Calculated properties

The (10-10) surface plane of TaN (tantalum mononitride) in P-62m, #189 (ε-phase structure, 18.0 Å slab, with a stepped cut in a cell of 2.91 × 10.40 Å, on one of the slab's two faces, for the outermost N atom) was studied in r2SCAN (remark: r2SCAN probably overstates the clean faces' magnetism; may depend on the slab's thickness), where its Bader charge equals -1.46 e and its shortest N-Ta distance equals 1.968 Å.
The (111) surface plane of NiGa in Pm-3m, #221 (16.6 Å thick slab, stepped cleavage, 4.07 × 7.05 Å surface cell, Ga atom 0.37 Å below the topmost atom) was studied in r2SCAN, where its Bader charge equals 0.26 e and its shortest Ga-Ni distance equals 2.372 Å.
The (111) surface of AlN in F-43m (20.2 Å slab, with a stepped cut in a cell of 6.18 × 6.18 Å at 60°, on one of the slab's two faces, for the N atom 1.00 Å below the outermost atom) was studied in r2SCAN (remark: may depend on the slab's thickness), where its Bader charge equals -2.35 e and its shortest N-Al distance equals 1.776 Å.
The (001) surface plane of Pt2Si (diplatinum silicide) in I4/mmm, #139 (17.9 Å thick slab, stepped cleavage, 5.58 × 5.58 Å surface cell, Pt atom 1.16 Å below the topmost atom) was studied in r2SCAN, where its Bader charge equals -0.84 e and its shortest Pt-Si distance equals 2.332 Å.
Within r2SCAN, the (001) surface plane of TiO2 (titania) in P42/mnm, #136 (rutile type, stepped cut, cell 4.60 Å × 9.19 Å, 17.7 Å slab, the O atom lying 1.47 Å below the outermost atom) (remark: may depend on the slab's thickness) is found to have a Bader charge of -1.07 e and a shortest O-Ti distance of 1.815 Å.
Within r2SCAN, the (10-11) surface plane of LiNbO3 (LN) in R3c, #161 (LiNbO3-type, stepped cut, 16.9 Å slab, 5.50 × 9.11 Å cell with a 94° angle, one face, O 1.07 Å deeper than the outermost atom) (remark: may depend on the slab's thickness; the slab may have begun to change phase, so it may depend on the thickness) is found to have a Bader charge of -1.24 e and a shortest O-Nb distance of 1.899 Å.